Formula  Case  Functional  Remark  Effective piezoelectric coefficient d<sub>33</sub>,f of a clamped film along the film normal [pm/V]
wurtzite Al<sub>0.75</sub>Sc<sub>0.25</sub>N with 8.33% Y on the cation sublattice  (0001) thin film under -3% biaxial strain, one quasirandom Al<sub>32</sub>Sc<sub>12</sub>Y<sub>4</sub>N<sub>48</sub> supercell, monodomain state  r2SCAN+rVV10  this method missed its lab check  5.73